* La₄AsTe₃ [Cmmm]: PET-MAD-S 1.6 (machine-learned potential) bulk modulus 58 GPa
* Ni₄Mn₃Fe [I4/mmm]: DFT (PBEsol) bulk modulus 133 GPa